[r²SCAN+rVV10] Ho-Au-Ga compound HoAu3Ga7 (space group R-3c), (02-21) surface: E_surf = 1.26 J/m2
[r²SCANh] α-W2ZrO8: ΔE_f = -2.64 eV atom⁻¹